DFT results

## AcBiCdO (P4/nmm)
r2SCAN+rVV10 results
magnitude of the Bi quadrupole coupling constant: 258 MHz
highest ν_NQR(Bi): 42.9 MHz
O-site Vzz: -0.23 ×10²¹ V/m²
η of the EFG at O: 0.00
magnitude of the O quadrupole coupling constant: 0.144 MHz
highest ν_NQR(O): 0.043 MHz

## Cu2Ga4RhSr (R-3m)
r2SCAN results
magnitude of the Cu quadrupole coupling constant: 4.07 MHz
highest ν_NQR(Cu): 2.04 MHz

## AlGa2Sn (R-3m)
r2SCAN results
magnitude of the Al quadrupole coupling constant: 3.79 MHz
highest ν_NQR(Al): 1.14 MHz
Sn-site Vzz: -7.72 ×10²¹ V/m²
η of the EFG at Sn: 0.00

## CaCu9La2 (R-3m)
r2SCAN results
magnitude of the La quadrupole coupling constant: 32.7 MHz
highest ν_NQR(La): 7.00 MHz